Computed values

r²SCAN+rVV10 gives single Mg atom on freestanding pristine monolayer 1T-TiS2 (at the transition state for passing through) (remark: the spin state depends on the k-mesh) a μ_Mg (Hirshfeld) of 0.01 μ_B and a total spin magnetic moment of 1.95 μ_B. r²SCAN+rVV10 gives single Mg atom on free-standing graphene with a six-atom vacancy (one ring removed) whose 6 edge atoms are substituted by N (where it lands) (remark: the spin state depends on the k-mesh) a μ_Mg (Hirshfeld) of 0.00 μ_B and a total spin magnetic moment of 0 μ_B.